Calculated properties

Within r²SCAN+rVV10, the (100) surface of Zn4BeS5 (space group I-4m2) is found to have a specific surface energy of 0.69 J/m².
Within DFT-r2SCAN, Mg7NiIn8F40 (space group P-1) is found to have an atomic volume of 13.1 A^3/atom.
Sc$_2$RuRh (space group Fm$\bar{3}$m, no. 225) was studied in DFT-r2SCAN, where its atomic volume equals 16.4 A^3/atom.
Within r²SCAN+U, LiMnPO$_4$ (lithium manganese phosphate) (space group Pnma, no. 62) is found to have a ρ$_{calc}$ of 3.46 g/cm3 and a signed distance to the hull of all other phases (positive above) of -14 meV per atom. In experiments on LiMnPO4 (Pnma), the density is 3.5 g/cm³ (lithiophilite).
NiRh$_3$ (111) (space group I4/mmm, no. 139) was studied in DFT-r2SCAN, where its specific surface energy equals 2.38 J/m².
The (0001) surface of corundum-type In2O3 (space group R-3c) was studied in DFT-r2SCAN, where its VBM depth below vacuum equals 6.43 eV. As measured, In2O3 (Ia-3) has an ionisation energy of 8.15 eV.
Within DFT-r2SCAN, the (110) surface of Zn3Sb2O8 (space group C2/c) is found to have a VBM depth below vacuum of 7.40 eV.
Sr$_2$Sn (001) (space group Pnma, no. 62) was studied in r²SCAN+rVV10 (remark: about 0.3 eV more on a face of like energy), where its electron affinity E$_{ea}$ calculated with a semilocal XC functional equals 2.11 eV and its semilocal IP equals 2.56 eV.